{"formula": "Bi2MoO6", "sg": "Aea2", "xc": "HSE06, of the electrons alone, at long wavelengths", "refractive index": 2.282, "birefringence": 0.096}
{"formula": "BiO3V", "sg": "P21/c", "xc": "HSE06, on the structure from r2SCAN+U, of the electrons alone, at long wavelengths", "refractive index": 2.546, "birefringence": 0.048}
{"formula": "ferric niobate (FeNbO4)", "sg": "Pmmn", "xc": "HSE06, on the structure from r2SCAN+U, of the electrons alone, at long wavelengths", "refractive index": 2.387, "birefringence": 0.104}
{"formula": "CuMgO4Ti", "sg": "Imma", "xc": "HSE06, on the structure from r2SCAN+U, of the electrons alone, at long wavelengths", "refractive index": 2.045, "birefringence": 0.217}